{"compound": "amorphous Si3N4 with 4.3 NH2 and 4.3 NH per nm²", "system": "etch step (*N)2(*NH)SiF + HF(g) + H2O(g) → (*N)2SiF2 + *NH2 + H2O(g) (HF breaking the Si-N back bond (to *NH), with H2O as the proton's relay), at the Si that starts bonded to F at 1.61, N at 1.70, N at 1.78 and N at 1.82 Å, whose 1.70 Å bond breaks, 1.16 nm² cell", "method": "RPBE//r²SCAN+rVV10", "remark": "not checked against measurements; one patch of a glass that a learned potential made; one site of one small amorphous model; the surface is metastable, as it has a lower form", "co-adsorption energy of both molecules before reaction (negative if bound) [eV]": -0.94}
{"compound": "bare α-quartz SiO2(0001), closed by siloxane bridges", "system": "etch step (*O)3SiF + HF(g) + HF(g) → (*O)2SiF2 + *OH + HF(g) (HF breaking the Si-O back bond, with a second HF as the proton's relay; once the site has reacted with 1 HF), 1.44 nm² cell", "method": "HSE06-D3(BJ)//r²SCAN+rVV10 with a ωB97M-V cluster correction", "remark": "not checked against measurements", "co-adsorption energy of both molecules before reaction (negative if bound) [eV]": -0.65, "reaction energy (from the separated reactants to the separated products) [eV]": 0.21, "reaction energy (from the separated reactants to the adsorbed products, before desorption) [eV]": -0.09}